Computed values

r2SCAN predicts that the hafnium manganese arsenide HfMn2As2 [I4/mmm, No. 139] (under biaxial strain of +1% in the (110) plane) has a lattice constant a of 3.990 Å, a unit cell dimension c of 9.346 Å, a density ρ of 9.785 g/cc, a mean NN distance of 2.433 Å, a min. Hf–1NN distance of 3.052 Å and a maximum first-shell bond length around hafnium of 3.437 Å.
PET-OMat-S (machine-learned potential) predicts that intermetallic Mg2Sc2Co [I4/mmm, No. 139] (at 8 GPa) has a cell volume per atom of 17.9 Å3/atom.
PBEsol gives BaCr2O5 [Pmmn] a K0 of 70 GPa.
PET-OMat-S (machine-learned potential) gives the scandium cobalt tin antimonide Sc8Co4SnSb3 [Cm, No. 8] (remark: without LO-TO splitting) a highest-frequency Γ mode without LO–TO splitting of 269 cm⁻¹.
mBEEF predicts that NbMo2SiC4 [P3m1] (P3m1 order with 10% unlike pairs) (remark: doubtful: it includes the strain energy of another functional's geometry) has an energy relative to the P3m1 ordering with 20% unlike pairs of 9.609 meV atom⁻¹.
r²SCAN+D3(BJ)-ATM gives Sc4SbS3 [Pmm2, No. 25] a density of states N(E) averaged over approximately EF ± 0.2 eV of 0.481 states/eV per atom.
HSE06 predicts that Ba3MoO6 [C2/m] (+4.5% shear strain between [100] and [010]) has a mean NN distance of 2.130 Å, a min. Mo–1NN distance of 1.911 Å and a maximum first-shell bond length around molybdenum of 1.931 Å.
HSE06 gives the titanium zirconium carbide TiZr2C2 [Immm, No. 71] (under biaxial strain of +3% in the (001) plane) a calculated Eg of 0.00 eV.